Compound; Space group; Case; Theory; Result
RuRhP; F-43m; -; DFT-LDA; formation energy -0.56 eV/atom
TiRuRhAl; F-43m; -; DFT (r2SCAN); "longitudinal speed of sound in a polycrystal 6.973 km/s; transverse speed of sound in a polycrystal 4.005 km/s; elastic Debye temperature 551.5 K"
HfNiGe; Pnma; -; DFT (r2SCAN); elastic Debye temperature 387.3 K
CdAt2; I-42d; -; hybrid DFT (HSE06); calculated band gap 2.42 eV
InGe2SbSe5; P3m1; -; optPBE-vdW; volume 26.7 Å³/atom
LaV2Si2C; P4/mmm; on the lattice of LaMo2Si2C; DFT (r2SCAN); "resistivity from phonons at 300 K (in the basal plane) 65.77 μΩ cm; resistivity from phonons at 300 K (along c) 59.45 μΩ cm; electron-phonon coupling constant λ 0.317; electrons' mean free path at 300 K 4.972 nm"
Be4ZrTi; Immm; -0.5% biaxial strain in the (001) plane; DFT (PBEsol); volume 12.2 Å³/atom
TiTaGaC; P-3m1; -3% biaxial strain in the (0001) plane; HISS; calculated band gap 0.00 eV
Ge5Si3; Pm; -; DFT (r2SCAN); formation energy 0.03 eV/atom
K2CdSiS4; I-42m; -; DD-RSH-CAM; calculated band gap 4.92 eV
KHCl2; R-3m; -; optPBE-vdW; formation energy -1.36 eV/atom
Rb2SnMg2Te4; C2/m; -; DFT (r2SCAN); hole mass (harmonic mean over directions) 0.668 m_e